Computed values

At the DFT (r2SCAN) level, an H atom (neighbours Zn at 1.57 Å (which has 2 O), In at 2.09 Å (4 O); nearest O at 2.77 and 2.82 Å) at an O vacancy holding one H (charge -1; as H on metal; the missing O was bonded to 1 In and 2 Zn; nearest metals In at 1.7 Å, Zn at 1.8 Å, Zn at 1.9 Å, Zn at 2.5 Å and Zn at 3.2 Å) in low-density a-InGaZnO$_{4}$ model with ρ = 5.24 g·cm⁻³ (remark: such values missed their lab check, which had only other elements; a learned potential made the glass; metals trap two of the electrons, and in HSE06 such forms are almost never as stable as charge +1) shows a ²H quadrupolar coupling constant (C_Q) of 0.065 MHz and a quadrupole asymmetry parameter η of 0.26.